First-principles data

Ru(C₂H₄)Cl₃* dissociation into RuCl₃* and C₂H₄* on Ru(0001)
functional: rev-vdW-DF2
remark: further bonds break past the saddle
d(Ru–C) at the transition state for the bond being cleaved: 2.83 Å
magnitude of the imaginary vibrational wavenumber at the saddle point, slab kept rigid: 131 1/cm
net Bader charge on the adsorbate in the activated complex: -1.19 e
change in forward activation energy on including zero-point energy: -0.04 eV